First-principles data

1. amorphous HfO2 with 6.7 OH per nm², recoil ejection of O from the surface, kick along the outward normal to the O atom, which has 3 O-Hf bonds to the surface and lies 3.17 Å below the highest atom, 1.19 nm² cell at 0 K: r2SCAN molecular dynamics (remark: not checked against measurements; a weaker kick sends it skimming sideways, and might free it in the end; a learned potential made the glass) min. recoil energy required for ejection 12.0 eV, recoil-threshold to frozen-atom-removal energy ratio 1.22